Computed values

Within Boltzmann equation in r²SCAN+rVV10, Hg2Cd2ZnTe5 (C2) (temperature: 300) is found to have an isotropic average of the lattice thermal conductivity tensor at 300 K (Boltzmann transport, r2SCAN meta-GGA) of 0.88 W/m-K, a κ_lat along the lowest-conductivity axis (T = 300 K, BTE, r²SCAN) of 0.83 W/m-K, an anisotropy factor κ_lat(max)/κ_lat(min) at T = 300 K from the BTE with the r2SCAN meta-GGA of 1.10, a r2SCAN BTE mode-averaged phonon linewidth normalized by frequency at 300 K of 4.86 % and a coherence fraction κ_C/(κ_P + κ_C) at 300 K from r2SCAN BTE calculations of 11.21 %.